## B1 TaC, W substituting for Ta, substitution level 1/16
LAK results
electronic density of states near the Fermi level (within about 0.4 eV): 0.283 states/eV per atom

## stannite Cu2HgGeS4 in I-42m, neutral S vacancy, under +1.5% of biaxial strain in the (001) plane, 32-atom cell, from the pure elements
DFT (r2SCAN) results
remark: doubtful: it includes the strain energy of another functional's geometry
formation enthalpy: 1.63 eV

## HfSSe in P3m1, No. 156, two-dimensional structure, 2 monolayers
PBE+D3(BJ) results
E_vac − E_CBM: 5.04 eV

## Ga2NAs(11-20) slab in R3m, No. 160, film thickness 5.4 Å
DFT (r2SCAN) results
E_vac − E_CBM: 4.51 eV